Calculated properties

HSE06-D3(BJ)//r2SCAN+rVV10 gives the reaction Sn* + F* + CH3SH(g) → Sn(SCH3)* + HF(g) at a top Sn atom (originally bonded to 6 F) on (001)-oriented SnF₄ surface (cell area 1.65 nm²) (remark: not checked against measurements) a ligand uptake energy (negative = exothermic) of -0.62 eV.
r²SCAN gives an In atom (bonded to 5 O; 3.69 Å from the defect) at an O vacancy holding one H (charge -1; as H on metal; the missing O was bonded to 2 In and 2 Zn; nearest metals Zn at 1.8 Å, In at 2.3 Å, In at 2.4 Å, Zn at 2.7 Å and Zn at 3.6 Å) in amorphous In-Zn oxide (In:Zn = 1:5) (remark: such values missed their lab check, which had only other elements; a learned potential made the glass; it may ionize in a larger cell; metals trap two of the electrons, and in HSE06 such forms are almost never as stable as charge +1) a C_Q(¹¹⁵In) of 343 MHz and an asymmetry ηQ of the quadrupole coupling tensor of 0.64.
r²SCAN predicts that an O vacancy near the interface of Al2O3 on Ge(001) (0.4 Å into the amorphous Al2O3 from interface 1, the upper (001) face of Ge against Al2O3, at a site bonded to 1 Al + 2 Ge) (remark: one site in one model; one charge is only metastable; includes a wider rearrangement of the stack; the carrier is trapped on other atoms nearby; its rebonding leaves an atom further out short of a bond; the same calculation in HSE06 missed its lab check) has a (-1/-2) charge transition level above the Ge VBM of 0.40 eV.
r²SCAN predicts that an O atom (bonded to 1 In and 2 Zn; 2.51 Å from the defect) at interstitial H (charge -1; as H on metal; nearest metals Zn at 1.8 Å, In at 1.8 Å, Zn at 3.2 Å, Ga at 3.4 Å and Ga at 3.7 Å) in a-InGaZnO (In:Ga:Zn = 4:1:1) (remark: not checked against measurements; a learned potential made the glass; usually not the lowest form at this charge; includes a lasting rearrangement of the glass; without the cell's charged background, about 0.2 eV higher per unit of positive charge; with the core hole its sign may differ) has an initial-state chemical shift of the O 1s binding energy from its mean in the defect-free film of -0.56 eV and an initial-state O 1s core-level binding energy shift relative to the same atom in the defect-free structure of 0.19 eV.
r²SCAN predicts that the (C_O–Si_Hf) defect complex in HfZrO₄ (Pc, #7) (polar orthorhombic phase, alternating Hf/Zr (001) layers, charge state +2, O site coordinated by 2 Hf (2.12–2.24 Å) and 2 Zr (2.15–2.26 Å)) has an atoms-in-molecules (AIM) charge of one hafnium atom 3.0 Å from the defect's center of 2.62 e, an atoms-in-molecules (AIM) charge of one zirconium atom 3.3 Å from the defect's center of 2.65 e, an atoms-in-molecules (AIM) charge of one oxygen atom 3.3 Å from the defect's center of -1.36 e, an atoms-in-molecules (AIM) charge of one oxygen atom 3.4 Å from the defect's center of -1.34 e, an atoms-in-molecules (AIM) charge of one oxygen atom 3.5 Å from the defect's center of -1.35 e and an atoms-in-molecules (AIM) charge of one zirconium atom 3.5 Å from the defect's center of 2.67 e.
r2SCAN+rVV10 gives a single Ti adatom at a densely packed step edge of W(110) (remark: this method missed its lab check on barriers; the slab's magnetism may be an artefact) an upper-terrace diffusion barrier (hopping) of 0.515 eV, a ledge diffusion barrier, hopping at the foot of the step of 0.589 eV, an activation energy for hopping down over the step edge, starting at the upper edge of 1.499 eV, an additional step-edge barrier for hopping down, taken as descent saddle energy minus terrace saddle energy of 1.366 eV, an activation energy for step descent via the exchange mechanism, starting at the upper edge of 1.846 eV and an Ehrlich–Schwoebel barrier for exchange (step-descent saddle energy minus terrace saddle energy) of 1.713 eV.
RPBE on r2SCAN geometries gives Co solute in orthorhombic IrSi (Pnma, #62) (chemical-potential range limited by precipitation of the pure elements or by vacancies forming spontaneously, without other compounds as competing phases) (remark: not checked against measurements) a Q_int (equilibrium, Ir-rich, from the most stable site) of 2.55 eV and a Q_int (equilibrium, Si-rich, from the most stable site) of 3.88 eV.
rev-vdW-DF2 predicts that substitutional Pd on one Al site 2.3 Å below the Al-terminated θ-CuAl₂(001) surface has a height h of Pd above the top atoms of the bare surface of -2.51 Å, a shift of Pd from its lattice site of 0.34 Å, a nearest Pd–Al separation of 2.51 Å, a nearest Pd–Cu separation of 2.65 Å, a partial charge on Pd from Bader analysis of -1.33 e and a max. host atom displacement of 0.37 Å.
r²SCAN predicts that B bound to the Ru vacancy in tetragonal RuO₂ (P4₂/mnm, #136) (B coordinated by 3 O) (remark: run without spin, though r2SCAN would give the crystal moments; rough, from a coarse k-mesh) has a trace of the relaxation volume tensor of -1.4 Å3.
r2SCAN+rVV10 predicts that a 6-atom rhenium cluster supported on β-Si₃N₄(10-10) bearing 4.5 NH₂ and 4.5 NH per square nanometre (lowest-energy 3D or upright configuration) (remark: may include a change of the surface itself) has a shortest intracluster Re–Re distance of 2.37 Å, a distance to the nearest surface N atom of 2.25 Å, a net Bader charge of the cluster of -0.04 e, a net Hirshfeld spin moment of the cluster of 1.6 μ_B and an E_adh, frozen free-cluster reference (positive = bound) of 5.97 eV.
r2SCAN with semicore states gives a Zn atom (bonded to 4 O at 1.94 to 2.03 Å) in amorphous In-Zn oxide (In:Zn = 1:2) (defect-free, quenched sample 6) (remark: such values missed their lab check; a learned potential made the glass) a C_Q(⁶⁷Zn) of 16.3 MHz.
r²SCAN gives the (Ba_Hf–C_O) defect complex in baddeleyite-type HfO₂ (+2 charge state, on the oxygen site with 3 hafnium neighbors between 2.04 and 2.14 Å) (remark: such values missed their lab check) an O 1s initial-state CLS (binding-energy scale, perfect-crystal reference) of one atom at a distance of 4.2 Å from the defect centre of -0.20 eV, an O 1s initial-state CLS (binding-energy scale, perfect-crystal reference) of one atom at a distance of 4.5 Å from the defect centre of 0.82 eV, an O 1s initial-state CLS (binding-energy scale, perfect-crystal reference) of one atom at a distance of 4.6 Å from the defect centre of 0.72 eV and an O 1s initial-state CLS (binding-energy scale, perfect-crystal reference) of one atom at a distance of 5.3 Å from the defect centre of 0.74 eV.